First-principles data

Q: What does HSE06 ΔSCF on r2SCAN geometries give for an In atom (with a share of the trapped electrons; neighbours O at 2.15, 2.22, 2.23 and 2.23 Å; nearest metal Ga at 2.71 Å; 5.23 Å from the defect) at an O vacancy holding one H (charge -1; as H on metal; the missing O was bonded to 2 Ga and 1 Zn; nearest metals Zn at 1.7 Å, Ga at 1.7 Å, Ga at 2.9 Å, Ga at 3.5 Å and In at 3.8 Å) in amorphous InGaZnO4 of low density (4.75 g/cm³) (remark: not checked against measurements; a learned potential made the glass; metals trap two of the electrons, and in HSE06 such forms are almost never as stable as charge +1; without the cell's charged background, about 0.2 eV higher per unit of positive charge)?
A: The In 3d core-level shift (CLS) from the mean In binding energy in the pristine film is -0.67 eV.

Q: What does HSE06 give for Cr on Si's site in alpha-quartz SiO2 [P3221] (charge +1, spin 1/2, about C2 symmetry, nucleus: Si with 4 O at 1.59 to 1.69 Å, 3.15 Å from the atom with the most spin, mean of 2 alike)?
A: The spin-up minus spin-down electron count in the atom's Voronoi cell is 0.004 electrons, the s-orbital spin population in the atom's PAW sphere is 0.001 electrons, the p-orbital spin population in the atom's PAW sphere is 0.002 electrons and the d-projected spin magnetization within the atom's PAW sphere is 0.001 electrons.